According to r2SCAN on r2SCAN+rVV10 geometries, an antipolar Pbca Hf₀.₅Zr₀.₅O₂ (201) slab in vacuum (8 cation layers) (3 H₂O adsorbed on each side of the slab per 75 Å² cell, Hf and Zr on alternating planes, indexed to a 10.0 × 5.2 × 5.1 Å bulk cell) (remark: not checked against measurements) has an energy relative to the bulk monoclinic (P21/c) phase and free H2O at 0 K of 188.4 meV per cation and an energy of the crystal that it was cut from relative to the bulk monoclinic (P21/c) phase of 40.9 meV per cation.
According to r2SCAN+rVV10, a substrate-free ZrO₂ film 8 cation layers thick, cut parallel to the (101) plane of the monoclinic P21/c crystal (double-sided H₂O adsorption, 3 per side per 42 Å² cell) (remark: not checked against measurements) has an energy relative to the bulk monoclinic (P21/c) phase and free H2O at 0 K of 21.2 meV per cation.